* Cu<sub>10</sub>YBa (Pmmm): DFT-r2SCAN volume per atom 15.6 A^3/atom
* scheelite-type ReNaO<sub>4</sub>: r²SCAN+rVV10 volume per atom 13.3 A^3/atom
* fluorite-type CoSi2 (Fm-3m): phonons alone in r²SCAN, at 300 K electron MFP at 300 K 11.0 nm, intrinsic (phonon-limited) resistivity ρ at 300 K 9.01 uOhm cm [lab value: resistivity = 15 μΩ cm (single crystal, 298 K, high residual resistivity from defects)]
* BaGa2SiS6 (P1): G0W0@r²SCAN (with r²SCAN's spin-orbit coupling added) calculated minimum direct band gap (G0W0+SOC) 4.48 eV, calculated ΔE<sub>g</sub> (direct minus fundamental, SOC-corrected G0W0) 0.15 eV
* SnCdLi<sub>2</sub>Te<sub>4</sub> (I-4): DFT-r2SCAN a-axis lattice thermal conductivity at 300 K (r2SCAN, phonon BTE) 2.95 W/(m·K), κ<sub>lat</sub>,b (300 K, BTE, r2SCAN) 2.95 W/(m·K), phonon thermal conductivity along the c axis at 300 K from r2SCAN Boltzmann transport calculations 3.47 W/(m·K), thermal-conductivity-weighted median phonon mean free path at 300 K from r2SCAN BTE calculations 115.8 nm, mean κ<sub>lat</sub> at 300 K with no phonon–isotope scattering (r2SCAN phonon BTE) 3.17 W/(m·K), fractional four-phonon contribution to the inverse lifetime of heat-carrying phonons at 300 K from Boltzmann transport theory at the r2SCAN level 21.2 %
* Hf<sub>2</sub>N<sub>2</sub>S (Immm): r²SCAN's bands fitted to HSE06's (with spin-orbit coupling) E<sub>g</sub> of the adopted band structure in HSE06 with spin-orbit interaction 3.20 eV
* Al<sub>2</sub>Ca<sub>5</sub>As<sub>6</sub> (Pbam): r²SCAN+rVV10 enthalpy of formation -1.20 eV per atom
* In<sub>3</sub>Y<sub>2</sub> (Fdd2): DFT-r2SCAN theoretical density 6.63 g/cm^3, energy above the convex hull of competing phases 19 meV per atom, atomization energy per atom 3.69 eV per atom, Fermi-level density of states 0.67 per eV per atom
* GaInCu<sub>2</sub>Te<sub>4</sub> (I-4): r²SCAN's bands fitted to HSE06's (with spin-orbit coupling) E<sub>g</sub> of the adopted band structure in HSE06 with spin-orbit interaction 0.94 eV
* SnRb<sub>2</sub>As<sub>2</sub> (Ibam): DFT-r2SCAN lattice contribution to the thermal conductivity at 300 K, maximized over direction (Boltzmann equation, r2SCAN functional) 1.26 W/(m·K)
* SnBaI<sub>4</sub> (P2/c): DFT-HSE06 enthalpy of formation -1.26 eV per atom
* Pd<sub>3</sub>BaSb (Imma): the bands' velocities (r²SCAN, with PBEsol's spin-orbit correction) plasma frequency (r2SCAN, with any SOC correction) 2.65 eV
* In<sub>2</sub>SbAs (I-42d): DFT-r2SCAN r2SCAN high-frequency relative permittivity 13.70
* Ga<sub>3</sub>Zr<sub>4</sub>Ge (Pmm2): phonons alone in r²SCAN, at 300 K electron λ<sub>mfp</sub> (300 K, r2SCAN, any SOC correction applied) 7.5 nm, phonon-limited electrical resistivity at 300 K (r2SCAN, including any spin-orbit correction) 22.64 uOhm cm
* ZnCd<sub>4</sub>Te<sub>5</sub> (I-4): r²SCAN+rVV10 calculated energy band gap 1.28 eV [lab value: Cd0.8Zn0.2Te (alloy, F-43m): optical gap = 1.57 eV (300 K, transmission cut-on energy, optical transmission)]
* stannite-type SnCdCu<sub>2</sub>Se<sub>4</sub>: r²SCAN+rVV10 (remark: only rough, in a semimetal) second-highest principal plasma energy divided by the highest 0.86